First-principles data

Crystal  Theory  Interfacial energy γ [J m⁻²]
Pt deposited on ZnO(10-10)  DFT-r2SCAN  1.57
Zr5Si3 deposited on Si(111), with B segregation  DFT-r2SCAN  0.59
TiH2 deposited on β-Ga2O3(100)  DFT-r2SCAN  -1.48
LaRh3 deposited on 6H-SiC(000-1)  DFT-r2SCAN  0.40
TiSb2 deposited on AlGaN2(000-1)  DFT-r2SCAN  0.72
NiGe deposited on GaN(10-10)  DFT-r2SCAN  1.52
BaGe on 4H-SiC(000-1)  DFT-r2SCAN  1.52
HfB2 deposited on ZnTe(110)  DFT-r2SCAN  1.97